Within HSE06+D3, C$_{4}$H$_{12}$Sb$_{10}$S$_{8}$ (No. 2) (under an applied pressure of 2 GPa) is found to have a mean electron effective mass of 0.69 electron masses. Within HSE06+D3, C$_{18}$H$_{12}$N$_{4}$ (No. 2) (under an applied pressure of 2 GPa) is found to have a mean electron effective mass of 0.93 electron masses. Be$_{2}$Zn$_{3}$Se$_{2}$Te$_{3}$ (No. 160) was studied in r2SCAN, where its mean electron effective mass equals 0.19 electron masses. Cd$_{3}$Be$_{2}$Se$_{5}$ (No. 44) was studied in mBEEF, where its mean electron effective mass equals 0.17 electron masses. wurtzite CdTe (No. 186) ([0001]–[11$\bar{2}$0] shear strain: +1.5%) was studied in SCAN+rVV10, where its mean electron effective mass equals 0.08 electron masses. Measurements on unstrained CdTe (F-43m) find an electron mass of 0.11 m_e (density-of-states). Within r2SCAN, Cs$_{3}$K$_{2}$AuP$_{2}$ (No. 166) is found to have a mean electron effective mass of 0.56 electron masses. Within r²SCAN+D3(BJ), BiS$_{2}$ (No. 12) (ε_[001] = -1.6%, uniaxial) is found to have a mean electron effective mass of 0.42 electron masses. Within r²SCAN+D3(BJ), BiInSe$_{2}$Te (No. 166) is found to have a mean electron effective mass of 0.26 electron masses. TaO2 (I41/a) was studied in PBEsol, where its mean electron effective mass equals 1.52 electron masses. Within PBEsol, Hf$_{3}$Si$_{2}$GeN$_{8}$ (No. 8) (under an applied pressure of 10 GPa) is found to have a mean electron effective mass of 0.28 electron masses. Within r2SCAN, B$_{2}$CSe (No. 122) (lattice parameters set to B$_{2}$CS values) is found to have a mean electron effective mass of 0.31 electron masses. InNbO4 (P2/c) (+1% uniaxial strain along [010]) was studied in PBEsol, where its mean electron effective mass equals 1.10 electron masses.